La3Sb2S (P-3m1, no. 164) was studied in hybrid DFT (HSE06), where its computed bandgap energy equals 0.0 eV.
Within hybrid DFT (HSE06), Cs2K2ZnP2 (R-3m, no. 166) is found to have a computed bandgap energy of 1.5 eV.
Ba2GeSe4 (Ama2, no. 40) ((001)-plane biaxial strain: -0.8%) was studied in HISS, where its computed bandgap energy equals 3.1 eV.
Within hybrid DFT (HSE06), Sc2SiTe (R-3m, no. 166) ((10-10)-plane biaxial strain: +2%) is found to have a computed bandgap energy of 0.0 eV.
Within vdW-DF3-opt2, Nb3Au (Pm-3n) (+0.5% biaxial strain in the (110) plane) is found to have a computed bandgap energy of 0.0 eV. As measured, unstrained Nb3Au (A15, Pm-3n) has a band gap of 0 eV (a metal, no gap).
Within DFT (r2SCAN), HfTa2V3N6 (P-6m2, no. 187) is found to have a computed bandgap energy of 0.0 eV.
Within HSE12s, SnSi4C (Cm, no. 8) is found to have a computed bandgap energy of 0.0 eV.
ScTiAg4Al2 (P4/mmm, no. 123) was studied in optB88-vdW, where its computed bandgap energy equals 0.0 eV.